Computed values

Crystal, Symmetry, Method, Result
Zn3CdHg6S4Te6, Pm, Stillinger-Weber (force field), GH 17.54 GPa; Young's modulus (Voigt–Reuss–Hill average) 47.76 GPa; frequency of the highest optical mode at Γ in the computed cell 428.6 cm-1; isotropic Poisson ratio (VRH) 0.361; polycrystalline P-wave velocity 3.359 km/s; transverse wave speed cT in a polycrystalline solid 1.565 km/s
GaIn3AlPt, I212121, MACE-MPA-0 (machine-learned potential), GH 20.00 GPa; Young's modulus (Voigt–Reuss–Hill average) 53.89 GPa; frequency of the highest optical mode at Γ in the computed cell 239.9 cm-1; mixing energy relative to PtAl4Ga and PtIn4Ga in the P4/mmm structure 42.58 meV per atom; isotropic Poisson ratio (VRH) 0.347; polycrystalline P-wave velocity 3.306 km/s